Relaxed structures from a DFT study of these cases:
- interstitial Cl in ZrAl (Cmcm)
- off-center Cl on Zr's site in ZrAl (Cmcm)
- off-center Cl on Al's site in ZrAl (Cmcm)
- Cl at a vacancy of Al near Al on Zr's site in ZrAl (Cmcm)

They can include metastable forms and reference structures, such as a clean host or a free molecule. Learned potentials proposed many of the starting structures, and made any amorphous part.

A periodic cell (Al96ClZr95), relaxed in r2SCAN:
192
Lattice="0 0 -17.0987 10.111 -10.9044 -8.5494 -10.111 -10.9044 8.5494" pbc="T T T"
Zr 6.688 -12.671 -22.442
Al 8.287 -10.155 -22.442
Zr 5.048 -14.621 -20.298
Al 5.032 -11.683 -20.298
Al 8.412 -11.693 -20.342
Zr 6.711 -9.164 -20.271
Al 3.353 -15.575 -18.166
Zr 6.75 -12.634 -18.181
Al 1.691 -10.136 -18.162
Al 5.031 -10.137 -18.157
Al 8.497 -10.13 -18.22
Zr 1.682 -7.195 -18.172
Zr 5.056 -7.203 -18.166
Al 3.383 -4.686 -18.17
Zr 1.691 -18.105 -18.128
Zr 3.37 -12.644 -18.148
Zr 5.092 -14.602 -16.064
Al 8.475 -11.679 -16.065
Zr 6.775 -9.179 -16.07
Al -0.045 -17.152 -16.023
Al 3.416 -17.095 -16.024
Zr 1.678 -14.639 -15.989
Al 1.667 -11.693 -16.025
Al 5.083 -11.678 -16.026
Zr -0.015 -9.177 -16.043
Zr 3.368 -9.189 -16.005
Al 3.366 -6.254 -16.044
Al 0.005 -6.237 -16.031
Zr 1.696 -3.741 -16.033
Zr 0.065 -20.154 -15.879
Zr -1.715 -18.107 -13.893
Zr 1.695 -17.824 -13.893
Al -3.357 -15.589 -13.893
Al -0.105 -15.545 -13.893
Al 3.471 -15.511 -13.893
Zr -3.36 -12.652 -13.893
Zr -0.032 -12.64 -13.893
Zr 3.38 -12.611 -13.893
Zr 6.785 -12.638 -13.893
Al -1.688 -10.135 -13.893
Al 1.646 -10.142 -13.893
Al 5.113 -10.126 -13.893
Al 8.434 -10.131 -13.893
Zr -1.684 -7.187 -13.893
Zr 1.68 -7.221 -13.893
Zr 5.054 -7.203 -13.893
Al 3.348 -4.786 -13.893
Al -3.392 -4.692 -13.893
Al 0.032 -4.683 -13.893
Zr 0.09 -1.716 -13.893
Zr 0.065 -20.154 -11.907
Al -0.045 -17.152 -11.763
Al -3.379 -17.127 -11.75
Al 3.416 -17.095 -11.762
Zr -5.054 -14.617 -11.768
Zr 1.678 -14.639 -11.796
Al -5.007 -11.667 -11.771
Al 1.667 -11.693 -11.76
Al 5.083 -11.678 -11.759
Zr -3.365 -9.156 -11.754
Zr 3.368 -9.189 -11.781
Al -3.369 -6.227 -11.756
Al 0.005 -6.237 -11.755
Zr -1.665 -3.719 -11.792
Zr 1.696 -3.741 -11.753
Zr -1.716 -14.61 -11.721
Zr 5.092 -14.602 -11.721
Al -1.721 -11.684 -11.733
Al 8.475 -11.679 -11.72
Zr -0.015 -9.177 -11.742
Zr 6.775 -9.179 -11.716
Al 3.366 -6.254 -11.741
Zr -6.739 -12.659 -9.751
Zr 1.691 -18.105 -9.657
Zr 0.058 -1.742 -9.696
Zr -1.692 -18.098 -9.621
Al -3.4 -15.581 -9.603
Al 0.008 -15.586 -9.624
Al 3.353 -15.575 -9.62
Zr -3.421 -12.635 -9.55
Zr -0.005 -12.644 -9.61
Zr 3.37 -12.644 -9.637
Zr 6.75 -12.634 -9.604
Al -8.434 -10.138 -9.577
Al -5.071 -10.139 -9.621
Al -1.702 -10.143 -9.602
Al 1.691 -10.136 -9.623
Al 5.031 -10.137 -9.628
Al 8.497 -10.13 -9.566
Zr -5.058 -7.19 -9.62
Zr -1.683 -7.208 -9.62
Zr 1.682 -7.195 -9.613
Zr 5.056 -7.203 -9.619
Al -3.336 -4.676 -9.635
Al -0.014 -4.683 -9.624
Al 3.383 -4.686 -9.615
Zr 0.004 -20.055 -7.486
Al -3.375 -17.14 -7.478
Al 0.013 -17.131 -7.494
Al 3.354 -17.14 -7.487
Zr -5.078 -14.63 -7.453
Zr -1.696 -14.627 -7.478
Zr 1.684 -14.612 -7.477
Zr 5.048 -14.621 -7.488
Al -1.674 -11.697 -7.454
Al 1.701 -11.679 -7.488
Al 5.032 -11.683 -7.487
Zr -3.398 -9.193 -7.498
Zr -0.002 -9.179 -7.476
Zr 3.372 -9.168 -7.482
Zr 6.711 -9.164 -7.515
Zr -6.73 -9.088 -7.5
Al -3.355 -6.225 -7.492
Al -0.008 -6.234 -7.48
Al 3.371 -6.232 -7.479
Zr -1.678 -3.71 -7.481
Zr 1.679 -3.718 -7.489
Al -8.186 -11.755 -7.449
Al -5.269 -11.702 -7.436
Al 8.412 -11.693 -7.443
Zr -1.671 -18.093 -5.343
Zr 1.675 -18.097 -5.343
Al -3.37 -15.59 -5.343
Al 0.001 -15.59 -5.343
Al 3.368 -15.589 -5.343
Al -6.733 -13.016 -5.343
Zr 0.037 -12.651 -5.343
Zr -3.471 -12.641 -5.343
Zr 3.367 -12.649 -5.343
Al -4.943 -10.107 -5.343
Al -1.702 -10.142 -5.343
Al 1.696 -10.131 -5.343
Al 5.053 -10.134 -5.343
Cl -8.281 -9.391 -5.343
Zr -5.018 -7.159 -5.343
Zr -1.697 -7.193 -5.343
Zr 1.682 -7.198 -5.343
Zr 5.058 -7.192 -5.343
Al -3.372 -4.671 -5.343
Al 0.004 -4.688 -5.343
Al 3.359 -4.674 -5.343
Zr -0.019 -1.754 -5.343
Al -5.269 -11.702 -3.251
Zr 0.004 -20.055 -3.2
Al -3.375 -17.14 -3.209
Al 0.013 -17.131 -3.193
Al 3.354 -17.14 -3.199
Zr -5.078 -14.63 -3.234
Zr -1.696 -14.627 -3.209
Zr 1.684 -14.612 -3.21
Al -8.186 -11.755 -3.238
Al -1.674 -11.697 -3.233
Al 1.701 -11.679 -3.199
Zr -3.398 -9.193 -3.189
Zr -0.002 -9.179 -3.21
Zr 3.372 -9.168 -3.205
Zr -6.73 -9.088 -3.187
Al -3.355 -6.225 -3.194
Al -0.008 -6.234 -3.207
Al 3.371 -6.232 -3.208
Zr -1.678 -3.71 -3.206
Zr 1.679 -3.718 -3.198
Zr -1.692 -18.098 -1.066
Al -3.4 -15.581 -1.083
Al 0.008 -15.586 -1.062
Zr -3.421 -12.635 -1.136
Zr -0.005 -12.644 -1.077
Al -8.434 -10.138 -1.109
Al -5.071 -10.139 -1.066
Al -1.702 -10.143 -1.085
Zr -5.058 -7.19 -1.067
Zr -1.683 -7.208 -1.067
Al -3.336 -4.676 -1.052
Al -0.014 -4.683 -1.063
Zr 0.058 -1.742 -0.991
Zr -6.739 -12.659 -0.936
Zr -1.716 -14.61 1.035
Al -1.721 -11.684 1.046
Al -3.379 -17.127 1.063
Zr -5.054 -14.617 1.081
Al -8.484 -11.67 1.076
Al -5.007 -11.667 1.084
Zr -6.759 -9.187 1.051
Zr -3.365 -9.156 1.067
Al -3.369 -6.227 1.07
Zr -1.665 -3.719 1.105
Zr -6.744 -12.62 3.206
Al -8.441 -10.129 3.206
Al -5.056 -10.116 3.206
Zr -5.062 -7.185 3.206
Al -8.484 -11.67 5.336
Zr -6.759 -9.187 5.361
